First-principles data

At the PBE level, tetragonal Ta4USi3 (I4/mcm, no. 140) shows an average volume per atom of 17.4 Å^3/atom.
At the PBE level, Cr2ZrTe4 (C2/m) shows an average volume per atom of 26.3 Å^3/atom.
According to r²SCAN, Sc6Ni16P7 (Fm-3m) has an average volume per atom of 12.1 Å^3/atom.
At the r²SCAN level, hexagonal Bi3PbK2 (P6_3/mmc, no. 194) shows an average volume per atom of 36.1 Å^3/atom.
At the r²SCAN+rVV10 level, Tl2Pt3SeS3 (Cm) shows an average volume per atom of 21.2 Å^3/atom.
At the r²SCAN+U level, RaCoO3 (P63/mmc) shows an average volume per atom of 14.0 Å^3/atom.
According to r²SCAN, rhombohedral CuFe3Sb12 (R-3, no. 148) has an average volume per atom of 24.1 Å^3/atom.
At the PBE level, orthorhombic GeSi2Se4S2 (Fdd2, no. 43) shows an average volume per atom of 31.2 Å^3/atom.
At the r²SCAN+rVV10 level, rhombohedral CoSCl (R3m, no. 160) shows an average volume per atom of 17.4 Å^3/atom.
According to r²SCAN+rVV10, orthorhombic CaLiC2N (Pnma, no. 62) has an average volume per atom of 12.6 Å^3/atom.
At the r²SCAN+D4 level, hexagonal YOHSe (P6_3mc, no. 186) shows an average volume per atom of 16.0 Å^3/atom.
At the r²SCAN+rVV10 level, double perovskite cesium sodium lanthanum chloride shows an average volume per atom of 32.2 Å^3/atom.
At the r²SCAN+rVV10 level, BaBiO2Br (P4/mmm) shows an average volume per atom of 22.1 Å^3/atom.
At the r²SCAN level, trigonal Th3GeO4 (P-3m1, no. 164) shows an average volume per atom of 18.0 Å^3/atom.
According to HSE06, BaSrHf2O6 (Imm2) has an average volume per atom of 14.1 Å^3/atom.
At the r²SCAN level, CaHgO2 (R-3m) shows an average volume per atom of 17.2 Å^3/atom.